DFT results

HSE06 (relaxed in HSE06) gives H_i in low-density a-InGaZnO4 (ρ = 5.24 g/cm³) (168-atom sample no. 4, Fermi level at the conduction band minimum, against ½H2) (remark: a learned potential made the glass; the activation energy is too high, to judge by measurements) an E_form,min + E_mig (long-range), charge +1 of 0.40 eV.

DFT (r2SCAN) predicts that an O vacancy in amorphous In-Ga-Zn oxide (In:Ga:Zn = 2:1:3) (162-atom sample no. 1, Fermi level at the conduction band minimum, against ½O2) (remark: a learned potential made the glass; not checked against measurements; corrected for the glass's own relaxation) has an E_form,min + E_mig (long-range), charge +2 of 2.78 eV.

DD-PBE0 predicts that missing oxygen atom in amorphous In-Ga oxide with an In-to-Ga atomic ratio of 2:1 (180-atom sample no. 7, Fermi level at the conduction band minimum, against ½O2) (remark: a learned potential made the glass; not checked against measurements; corrected for the glass's own relaxation) has an E_form,min + E_mig (long-range), charge +2 of 3.44 eV.

HISS gives H_i defect in amorphous In-Ga-Zn oxide, cation ratio In:Ga:Zn = 3:1:2 (168-atom sample no. 7, Fermi level at the conduction band minimum, against ½H2) (remark: a learned potential made the glass; the activation energy is too high, to judge by measurements) an E_form,min + E_mig (long-range), charge +1 of 0.45 eV.

DFT (r2SCAN) gives interstitial H in amorphous In-Ga-Zn oxide (In:Ga:Zn = 1:2:1) (171-atom sample no. 4, Fermi level at the conduction band minimum, against ½H2) (remark: a learned potential made the glass; the activation energy is too high, to judge by measurements) an E_form,min + E_mig (long-range), charge +1 of 0.20 eV.

DD-PBE0 predicts that interstitial H in non-crystalline In-Zn oxide of metal ratio In:Zn = 1:5 (150-atom sample no. 6, Fermi level at the conduction band minimum, against ½H2) (remark: a learned potential made the glass; the activation energy is too high, to judge by measurements; the highest saddle's energy is only estimated) has an E_form,min + E_mig (long-range), charge +1 of 0.31 eV.

HSE06 (relaxed in HSE06) gives H_i defect in amorphous In-Ga-Zn oxide, cation ratio In:Ga:Zn = 1:3:2 (168-atom sample no. 3, Fermi level at the conduction band minimum, against ½H2) (remark: a learned potential made the glass; the activation energy is too high, to judge by measurements) an E_form,min + E_mig (long-range), charge +1 of 0.85 eV.

HSE06 (relaxed in HSE06) gives H_i defect in amorphous In-Ga-Zn oxide, cation ratio In:Ga:Zn = 1:3:6 (154-atom sample no. 8, Fermi level at the conduction band minimum, against ½H2) (remark: a learned potential made the glass; the activation energy is too high, to judge by measurements) an E_form,min + E_mig (long-range), charge +1 of 0.44 eV.

HISS gives H_i defect in amorphous In-Ga-Zn oxide, cation ratio In:Ga:Zn = 3:2:1 (mean over samples, Fermi level at the conduction band minimum, against ½H2) (remark: a learned potential made the glass; the activation energy is too high, to judge by measurements) an E_form,min + E_mig (long-range), charge +1 of 0.52 eV.

HISS predicts that hydrogen interstitial in a-Ga2O3 (180-atom sample no. 4, Fermi level at the conduction band minimum, against ½H2) (remark: a learned potential made the glass; the activation energy is too high, to judge by measurements) has an E_form,min + E_mig (long-range), charge +1 of 1.64 eV.